First-principles data

- β-gallium(II) sulfide, 2D form, 4 layers: LDA electron affinity (EA) 4.01 eV
- rhombohedral RuNi (R-3m, rhombohedral), Pd at the Ni position (Pd_Ni), 1 in 16: LDA (remark: doubtful: it includes the strain energy of another functional's geometry) ΔE_sub 0.14 eV
- orthorhombic MnCoB4 (Pmm2, orthorhombic), (110) face, 4.7 Å film: PBEsol N(E) within ~0.2 eV of EF 0.559 states/eV per atom
- trigonal InGa5N6 (P3m1, trigonal), neutral N vacancy (V_N) (site 5 of 6), 36-atom cell, from the pure elements: SevenNet-l3i5 (machine-learned potential) E_form 4.34 eV